Calculated properties

PBEsol + harmonic transition-state theory on rescaled r²SCAN geometries and vibrations run on TiAlN2 in I4_1/amd, Ar interstitial migration, Ar on the N site with that N atom displaced, slowest direction, along [001] (remark: not checked against measurements; the small cell strains the interstitial, raising its energy; the small cell strains the saddle, raising its energy; most of the impurity would be trapped at vacancies, so a measured diffusivity would be lower) finished: base-10 logarithm of the diffusivity D (m²/s) at 100 °C = -43.1, base-10 logarithm of the diffusivity D (m²/s) at 400 °C = -26.8, base-10 logarithm of the diffusivity D (m²/s) at 800 °C = -19.3, diffusion activation energy Q (from the slope of the Arrhenius plot at 400 °C) = 2.70 eV, log₁₀[D₀/(m² s⁻¹)] at 400 °C = -6.6
PBEsol + harmonic transition-state theory on rescaled r²SCAN geometries and vibrations run on Re in P6_3/mmc, F interstitial migration, direction of minimum diffusivity, lying in the (001) plane (remark: not checked against measurements; most of the impurity would be trapped at vacancies, so a measured diffusivity would be lower; reaching this path from the most stable site may cost more) finished: base-10 logarithm of the diffusivity D (m²/s) at 100 °C = -26.7, base-10 logarithm of the diffusivity D (m²/s) at 400 °C = -17.6, base-10 logarithm of the diffusivity D (m²/s) at 800 °C = -13.3, diffusion activation energy Q (from the slope of the Arrhenius plot at 400 °C) = 1.52 eV, log₁₀[D₀/(m² s⁻¹)] at 400 °C = -6.2
PBEsol + harmonic transition-state theory on rescaled r²SCAN geometries and vibrations run on RhSi in Pnma, C migration by the interstitial mechanism, in the slowest direction, along [010] (remark: not checked against measurements) finished: base-10 logarithm of the diffusivity D (m²/s) at 100 °C = -22.3, base-10 logarithm of the diffusivity D (m²/s) at 400 °C = -15.2, base-10 logarithm of the diffusivity D (m²/s) at 800 °C = -11.9, diffusion activation energy Q (from the slope of the Arrhenius plot at 400 °C) = 1.18 eV, log₁₀[D₀/(m² s⁻¹)] at 400 °C = -6.3
RPBE + harmonic transition-state theory on rescaled r²SCAN geometries and vibrations run on TiSi in Pnma, I interstitial migration, I on the Si site with that atom kicked out in the ground state, along the fastest diffusion direction, [100] (remark: not checked against measurements; the lowest interstitial has a host atom off its site, which may take a high barrier to reach; in the undisturbed crystal it would dissolve less, bind to vacancies much more strongly and perhaps move faster; the small cell strains the interstitial, raising its energy; the small cell strains the saddle, raising its energy; one saddle of the network is mostly a move of host atoms, with an assumed prefactor; most of the impurity would be trapped at vacancies, so a measured diffusivity would be lower) finished: base-10 logarithm of the diffusivity D (m²/s) at 100 °C = -31.5, base-10 logarithm of the diffusivity D (m²/s) at 400 °C = -20.4, base-10 logarithm of the diffusivity D (m²/s) at 800 °C = -15.3, diffusion activation energy Q (from the slope of the Arrhenius plot at 400 °C) = 1.84 eV, log₁₀[D₀/(m² s⁻¹)] at 400 °C = -6.6
RPBE + harmonic transition-state theory on rescaled r²SCAN geometries and vibrations run on Ti5Si3 in P6_3/mcm, C interstitial migration, direction of minimum diffusivity, lying in the (001) plane (remark: not checked against measurements; a lower path may have been missed) finished: base-10 logarithm of the diffusivity D (m²/s) at 100 °C = -53.9, base-10 logarithm of the diffusivity D (m²/s) at 400 °C = -32.3, base-10 logarithm of the diffusivity D (m²/s) at 800 °C = -22.3, diffusion activation energy Q (from the slope of the Arrhenius plot at 400 °C) = 3.59 eV, log₁₀[D₀/(m² s⁻¹)] at 400 °C = -5.4
r²SCAN + harmonic transition-state theory run on TiSi2 in Cmcm, Br interstitial migration, Br on the Si site with that Si atom displaced, slowest direction, along [010] (remark: not checked against measurements; the lowest interstitial has a host atom off its site, which may take a high barrier to reach; the small cell strains the saddle, raising its energy; the barrier for three-dimensional diffusion is at rougher settings; one hop wasn't confirmed by a DFT saddle, so a barrier may be higher; a lower path may have been missed; most of the impurity would be trapped at vacancies, so a measured diffusivity would be lower; reaching this path from the most stable site may cost more) finished: base-10 logarithm of the diffusivity D (m²/s) at 100 °C = -35.6, base-10 logarithm of the diffusivity D (m²/s) at 400 °C = -22.8, base-10 logarithm of the diffusivity D (m²/s) at 800 °C = -16.9, diffusion activation energy Q (from the slope of the Arrhenius plot at 400 °C) = 2.12 eV, log₁₀[D₀/(m² s⁻¹)] at 400 °C = -6.9
r²SCAN+rVV10 + harmonic transition-state theory on rescaled r²SCAN geometries and vibrations run on Ta in P4_2/mnm, He interstitial migration, direction of slowest transport, nearly the same in all directions (remark: not checked against measurements) finished: base-10 logarithm of the diffusivity D (m²/s) at 100 °C = -13.0, base-10 logarithm of the diffusivity D (m²/s) at 400 °C = -10.0, base-10 logarithm of the diffusivity D (m²/s) at 800 °C = -8.7, diffusion activation energy Q (from the slope of the Arrhenius plot at 400 °C) = 0.46 eV, log₁₀[D₀/(m² s⁻¹)] at 400 °C = -6.5
r²SCAN+rVV10 + harmonic transition-state theory on rescaled r²SCAN geometries and vibrations run on Ni2Al3 in P-3m1, F interstitial migration, along the fastest diffusion direction, in the (001) plane (remark: not checked against measurements; the barrier within one plane is at rougher settings; one saddle of the network is mostly a move of host atoms, with an assumed prefactor; one hop wasn't confirmed by a DFT saddle, so a barrier may be higher; reaching this path from the most stable site may cost more) finished: base-10 logarithm of the diffusivity D (m²/s) at 100 °C = -22.5, base-10 logarithm of the diffusivity D (m²/s) at 400 °C = -15.6, base-10 logarithm of the diffusivity D (m²/s) at 800 °C = -12.3, diffusion activation energy Q (from the slope of the Arrhenius plot at 400 °C) = 1.15 eV, log₁₀[D₀/(m² s⁻¹)] at 400 °C = -6.9
r²SCAN + harmonic transition-state theory run on NbB2 in P6/mmm, H interstitial migration, without tunneling correction, fastest direction, parallel to the (001) plane (remark: not checked against measurements; the real crystal is probably full of vacancies, unlike this ideal one; most of the impurity would be trapped at vacancies, so a measured diffusivity would be lower) finished: base-10 logarithm of the diffusivity D (m²/s) at 100 °C = -11.9, base-10 logarithm of the diffusivity D (m²/s) at 400 °C = -9.6, base-10 logarithm of the diffusivity D (m²/s) at 800 °C = -8.5, diffusion activation energy Q (from the slope of the Arrhenius plot at 400 °C) = 0.40 eV, log₁₀[D₀/(m² s⁻¹)] at 400 °C = -6.6
r²SCAN + harmonic transition-state theory run on TiB2 in P6/mmm, Cl migration by the interstitial mechanism, in the fastest direction, within the (001) plane (remark: not checked against measurements; the barrier for three-dimensional diffusion is at rougher settings; one hop wasn't confirmed by a DFT saddle, so a barrier may be higher; most of the impurity would be trapped at vacancies, so a measured diffusivity would be lower) finished: base-10 logarithm of the diffusivity D (m²/s) at 100 °C = -21.9, base-10 logarithm of the diffusivity D (m²/s) at 400 °C = -15.0, base-10 logarithm of the diffusivity D (m²/s) at 800 °C = -11.8, diffusion activation energy Q (from the slope of the Arrhenius plot at 400 °C) = 1.15 eV, log₁₀[D₀/(m² s⁻¹)] at 400 °C = -6.4
PBEsol + harmonic transition-state theory on rescaled r²SCAN geometries and vibrations run on ZrB2 in P6/mmm, F interstitial migration, slowest direction, parallel to [001] (remark: not checked against measurements; most of the impurity would be trapped at vacancies, so a measured diffusivity would be lower) finished: base-10 logarithm of the diffusivity D (m²/s) at 100 °C = -25.3, base-10 logarithm of the diffusivity D (m²/s) at 400 °C = -16.4, base-10 logarithm of the diffusivity D (m²/s) at 800 °C = -12.3, diffusion activation energy Q (from the slope of the Arrhenius plot at 400 °C) = 1.47 eV, log₁₀[D₀/(m² s⁻¹)] at 400 °C = -5.3
PBEsol + harmonic transition-state theory on rescaled r²SCAN geometries and vibrations run on PtAl2 in Fm-3m, O interstitial migration (remark: not checked against measurements; the lowest interstitial has a host atom off its site, which may take a high barrier to reach; in the undisturbed crystal it would dissolve less, bind to vacancies more strongly and perhaps move faster; reaching this path from the most stable site may cost more) finished: base-10 logarithm of the diffusivity D (m²/s) at 100 °C = -19.6, base-10 logarithm of the diffusivity D (m²/s) at 400 °C = -14.3, base-10 logarithm of the diffusivity D (m²/s) at 800 °C = -11.8, diffusion activation energy Q (from the slope of the Arrhenius plot at 400 °C) = 0.88 eV, log₁₀[D₀/(m² s⁻¹)] at 400 °C = -7.7
r²SCAN + harmonic transition-state theory run on RuO2 in P4_2/mnm, C interstitial migration, fastest direction: [001] (remark: not checked against measurements; run without spin, though r2SCAN would give the crystal moments; one hop wasn't confirmed by a DFT saddle, so a barrier may be higher; most of the impurity would be trapped at vacancies, so a measured diffusivity would be lower) finished: base-10 logarithm of the diffusivity D (m²/s) at 100 °C = -20.6, base-10 logarithm of the diffusivity D (m²/s) at 400 °C = -14.5, base-10 logarithm of the diffusivity D (m²/s) at 800 °C = -11.7, diffusion activation energy Q (from the slope of the Arrhenius plot at 400 °C) = 1.01 eV, log₁₀[D₀/(m² s⁻¹)] at 400 °C = -6.9
PBEsol + harmonic transition-state theory on rescaled r²SCAN geometries and vibrations run on added hydrogen atom in amorphous W64B20N16, avg. over cells, w/o tunneling (remark: not checked against measurements; for H in metallic glasses such barriers are mostly above the measured ones; a learned potential made the glass; may be off by several orders of magnitude) finished: lg(D/(m²·s⁻¹)) at 25 °C = -21.6, lg(D/(m²·s⁻¹)) at 100 °C = -18.6, lg(D/(m²·s⁻¹)) at 400 °C = -13.1
r²SCAN + harmonic transition-state theory run on ZrC in Fm-3m, F interstitial migration, stable configuration: substitutional F on the C sublattice plus the ejected C atom (remark: not checked against measurements; most of the impurity would be trapped at vacancies, so a measured diffusivity would be lower; reaching this path from the most stable site may cost more) finished: base-10 logarithm of the diffusivity D (m²/s) at 100 °C = -51.4, base-10 logarithm of the diffusivity D (m²/s) at 400 °C = -31.9, base-10 logarithm of the diffusivity D (m²/s) at 800 °C = -22.9, diffusion activation energy Q (from the slope of the Arrhenius plot at 400 °C) = 3.23 eV, log₁₀[D₀/(m² s⁻¹)] at 400 °C = -7.7
r²SCAN+rVV10 + harmonic transition-state theory on rescaled r²SCAN geometries and vibrations run on V2N in P-31m, B interstitial migration, slowest direction, parallel to [001] (remark: not checked against measurements; the lowest interstitial has a host atom off its site, which may take a high barrier to reach; in the undisturbed crystal it would dissolve less, bind to vacancies more strongly and perhaps move faster; one saddle of the network is mostly a move of host atoms, with an assumed prefactor) finished: base-10 logarithm of the diffusivity D (m²/s) at 100 °C = -42.8, base-10 logarithm of the diffusivity D (m²/s) at 400 °C = -26.5, base-10 logarithm of the diffusivity D (m²/s) at 800 °C = -18.9, diffusion activation energy Q (from the slope of the Arrhenius plot at 400 °C) = 2.71 eV, log₁₀[D₀/(m² s⁻¹)] at 400 °C = -6.2